DFT results

According to DFT-PBEsol, Sc3AlInN5 in Imm2 has a D_calc of 5.252 g/cc, an average distance from each atom to its closest neighbor of 2.171 Å, a unit-cell edge length a of 3.126 Å, a cell length b of 4.477 Å, a length of lattice vector c of 15.66 Å and an average distance d_avg from In to the 6 nearest atoms of 2.298 Å.